compound & space group & functional & density of states within about 0.2 eV of the Fermi level [states/eV per atom] & mean Fermi velocity [10⁵ m/s] & spin polarisation near the Fermi level [%] & largest spin moment on one atom [μB] \\
\hline
FePtPdNi & Pmmm, No. 47 & DFT (PBE) & 0.797 & 3.230 & -55.30 & 3.285 \\